DFT results

Within r²SCAN+U+rVV10, Ca2NiTeO6 (P21/c) is found to have an elongation of the equilibrium shape of 1.04, a flatness of the equilibrium shape of 1.01, a share of the equilibrium shape on its main form of face of 22 %, a mean surface energy of the equilibrium shape of 1.58 J/m², a formation energy of a 5 nm particle of -2.110 eV per atom and a sphericity of the equilibrium shape of 0.96.
monoclinic Bi$_2$AlS$_4$Br (C2/m) was studied in hybrid DFT (HSE06), where its calculated band gap equals 2.5 eV.
trigonal PdAs$_2$O$_6$ (P$\bar{3}$1m) was studied in DFT (PBEsol), where its density equals 6.18 g/cm³.
triclinic Ag$_{24}$Mg$_7$SnF$_{48}$ (P$\bar{1}$) was studied in DFT (r2SCAN), where its volume equals 13 Å³/atom.
hexagonal HfSn$_2$ (P6$_2$22) was studied in DFT (r2SCAN), where its density equals 10.35 g/cm³, its energy above competing phases equals -2 meV/atom, its cohesive energy equals 4.56 eV/atom and its states at Fermi level equals 0.38 per eV per atom.
monoclinic Ba$_6$Y$_2$Ga$_4$O$_{15}$(101) surface (P2/c) was studied in DFT (r2SCAN), where its ionization potential equals 4.2 eV.
Within hybrid DFT (HSE06), trigonal Ge$_2$Sb$_2$Se$_5$ (P$\bar{3}$m1) is found to have a calculated least direct gap of 0.47 eV and a calculated band gap with spin-orbit coupling of 0.39 eV.
Within r²SCAN+rVV10, hexagonal Mn$_5$Si$_3$ (P6$_3$/mcm) is found to have a shear modulus of 89 GPa and a Young's modulus of 222 GPa.